DFT results

compound	symmetry	case	method	result
rhombohedral GaCo3Mg2	R-3m, rhombohedral	-2% biaxial strain in the (0001) plane	SevenNet-l3i5 (machine-learned potential)	softest optical mode frequency at q = 0 (negative if unstable) 95.58 cm-1
NbVMo2	Fm-3m	-	PET-OMAD-S (machine-learned potential)	shear modulus (VRH average) 54.44 GPa; polycrystalline Young's modulus (Hill) 150.1 GPa; second-order elastic constant C11 328.6 GPa; second-order elastic constant C12 145.8 GPa; second-order elastic constant C44 37.96 GPa; polycrystalline Poisson's ratio ν (Hill average) 0.379
Cd4HgS4Te	Imm2	-2% biaxial strain in the (001) plane	HSE	cell parameter a 4.190 Å; length of lattice vector b 4.190 Å; unit-cell parameter c 30.79 Å; D_calc 5.568 g/cc; mean NN distance 2.578 Å; shortest center-to-vertex distance in the S coordination polyhedron 2.550 Å
trigonal RuInAgH6	P312, trigonal	-	GGA-PBEsol	formation enthalpy 0.1 eV/atom
tetragonal AlCuV2	P4/mmm, tetragonal	-	PET-OMat-S (machine-learned potential)	shear modulus (VRH average) 70.46 GPa; polycrystalline Young's modulus (Hill) 183.0 GPa; second-order elastic constant C11 203.1 GPa; second-order elastic constant C12 168.7 GPa; second-order elastic constant C13 82.59 GPa; second-order elastic constant C33 288.2 GPa
Ba4SeTe3	Pmmm	-0.8% biaxial strain in the (001) plane	r²SCAN	average volume per atom 42 A^3/atom
hexagonal CuPdBa2P2	P-6m2, hexagonal	-	r2SCAN-L	formation enthalpy -0.9 eV/atom
rhombohedral B7P2Bi3Sb2	R3m, rhombohedral	at 5 GPa	r²SCAN	volume change -4.315 %
monoclinic ordered InP0.5Sb0.5	Cm, monoclinic	-	OFR2	average volume per atom 30 A^3/atom
cubic aluminum orthotantalate	F-43m, cubic	on the lattice of GaTaO4	DSH	calculated Eg^dir 9.464 eV
SnSi5	Imm2	-	PET-OMAD-S (machine-learned potential)	average volume per atom 22 A^3/atom
monoclinic ordered Cd0.75Hg0.25S0.25Te0.75	Pm, monoclinic	at 1.5 GPa	Stillinger-Weber (force field)	softest optical mode frequency at q = 0 (negative if unstable) 45.36 cm-1